Ta-segregated W(001)/TiN(001) coincidence interface, lowest-energy site, one solute atom per 0.80 nm², 8:9 surface unit cell match, twist angle 45°, TiN strain -0.2% and -0.2% | r²SCAN (remark: an idealized interface, with no sites tried inside the TiN) | smallest Ta-N spacing around the Ta solute: 2.41 Å | smallest Ta-Ti spacing around the Ta solute: 2.62 Å | smallest Ta-W spacing around the Ta solute: 2.75 Å | atoms-in-molecules (AIM) charge of the Ta solute atom: 0.73 e | V_Vor(Ta solute): 15.9 Å³